DFT results

r2SCAN meta-GGA run on 3C-IrSrO3 (011) surface finished: surface energy σ = 1.19 J m-2